[HLE16] Mg₂SiGeP₃Bi (space group P1): hole mass (harmonic mean over directions) = 0.336 m_e